Calculated properties

Cu2CeGe2 (I4/mmm, tetragonal), (001) plane strained biaxially by +0.75% by PBE -> highest spin moment of any atom 0.588 Bohr magnetons, ΔE vs. the undeformed cell 0.890 meV per atom, direction-averaged in-plane stress σip (positive for tension) 1.067 GPa [measured: unstrained Cu2CeGe2 (I4/mmm): ordered moment 0.74 μB (for Ce, incommensurate magnetic structure, neutron diffraction)]
SnHf3Se8 (C2/m, monoclinic) by LDA -> formation energy -0.94 eV per atom
Ga4PN3 (P-43m) by LDA -> D_calc 5.634 g cm⁻³, average nearest-neighbor distance 2.013 Å, lattice constant a 4.698 Å, Ga-site bond length averaged over the 4 nearest neighbours 2.039 Å
Mn3Se2 (P4mm, tetragonal) by PBEsol -> N(E) within ~0.2 eV of EF 0.755 states/eV per atom, spin polarization around the Fermi energy -30.02 %, highest spin moment of any atom 2.489 Bohr magnetons
Na2AgSbBr6 (Fm-3m) by PBEsol (remark: without LO-TO splitting) -> top zone-centre optical mode 189 cm-1
SiGe3 (P3m1), +1% biaxial strain in the (0001) plane by Tersoff (force field) -> V/N 22.3 A^3/atom
BiSbSeTe2 (R3m, rhombohedral) by PET-MAD-S 1.6+D3(BJ) (machine-learned potential) -> lowest q = 0 optical phonon frequency ν_opt (minus sign if imaginary) 40.20 cm-1
AlAuO2 (C2/m, monoclinic), using the AuCrO2 cell parameters by PBEsol -> average nearest-neighbor distance 1.982 Å, Al-site bond length averaged over the 6 nearest neighbours 1.949 Å